First-principles data

Task: estimate the DFT-PBEsol result for RuAl (ruthenium monoaluminide) in No. 221 (in compression along [100], other stresses relaxed) (remark: past the first instability in r2SCAN).
Answer: true compressive stress (at 28% compressive strain) 148.4 GPa and true compressive stress (at 30% compressive strain) 173.3 GPa

Task: estimate the DFT-r2SCAN result for Ru (elemental ruthenium) in No. 194 (in compression along [2-1-10], other stresses relaxed).
Answer: true compressive stress (at 0.8% compressive strain) 4.23 GPa, true compressive stress (at 2% compressive strain) 11.2 GPa, true compressive stress (at 4% compressive strain) 24.8 GPa, true compressive stress (at 6% compressive strain) 40.4 GPa, true compressive stress (at 8% compressive strain) 58.0 GPa and true compressive stress (at 10% compressive strain) 77.5 GPa